Simulation summary

compound, space group, theory, result
Pd3InSn2, #194, r2SCAN meta-GGA, mass per unit volume 9.058 g/cm³; mean nearest-neighbour distance 2.778 Å; cell length a 5.627 Å; lattice parameter c 8.978 Å
V8FeCoZn2, #139, DFT (PBEsol), mass per unit volume 7.170 g/cm³; mean nearest-neighbour distance 2.525 Å; cell length a 4.170 Å; lattice parameter c 17.40 Å; mean first-shell distance ⟨R⟩ for the V site 2.672 Å
W2TiSe6, #187, r²SCAN+rVV10, "mass per unit volume 7.528 g/cm³; mean nearest-neighbour distance 2.538 Å; cell length a 3.353 Å; lattice parameter c 20.14 Å; ⟨dNN⟩ (Se site, 3-fold coordination) 2.538 Å"
Sn6BiAs, #160, DFT (PBEsol), "mass per unit volume 7.562 g/cm³; mean nearest-neighbour distance 2.893 Å; cell length a 8.644 Å; lattice parameter c 10.14 Å; ⟨dNN⟩ (Sn site, 6-fold coordination) 3.089 Å"
Rb2Au2SeS5, #5, HSE06 hybrid DFT, mass per unit volume 4.259 g/cm³; mean nearest-neighbour distance 2.416 Å; cell length a 6.464 Å; lattice parameter b 13.10 Å; lattice parameter c 7.598 Å; lattice angle β of the conventional cell 103.0 °
PtZrSnSe6, #162, r²SCAN+rVV10, mass per unit volume 6.528 g/cm³; mean nearest-neighbour distance 2.621 Å; cell length a 6.537 Å; lattice parameter c 12.08 Å
SnPt2S3Se3, P3m1, r²SCAN+D3(BJ), "mass per unit volume 7.295 g/cm³; mean nearest-neighbour distance 2.509 Å; cell length a 3.664 Å; lattice parameter c 16.49 Å; ⟨dNN⟩ (Sn site, 6-fold coordination) 2.667 Å"
Mg4Hg2SeTe5, #8, r2SCAN meta-GGA, mass per unit volume 5.088 g/cm³; mean nearest-neighbour distance 2.739 Å; cell length a 16.77 Å; lattice parameter b 4.547 Å; lattice parameter c 10.79 Å; lattice angle β of the conventional cell 105.5 °